DFT results

r2SCAN+rVV10 predicts that a surface Au atom (bonded to 9 Au, and to Ti of the adsorbate; level with the adsorbate-free surface's top heavy atom; one of 3 alike) beside the adsorbed product of the step TiCl4 → TiCl3* + Cl* on uncovered (111) face of gold (at a coverage of 0.86/nm²) (remark: the real surface's full reconstruction is left out; the product may have lower forms) has a min. Au-Au bond distance of 2.86 Å, a max. Au-Au bond distance of 2.96 Å and a bond length between surface Au and adsorbate Ti of 2.89 Å.